{"compound": "low-density a-InGaZnO4 (ρ = 5.53 g/cm³)", "system": "Zn atom (bonded to 4 O at 1.93 to 2.14 Å), defect-free, quenched sample 5", "method": "HSE06 on r2SCAN geometries", "remark": "such values missed their lab check; a learned potential made the glass", "C_Q (e²qQ/h) of ⁶⁷Zn [MHz]": 17.5}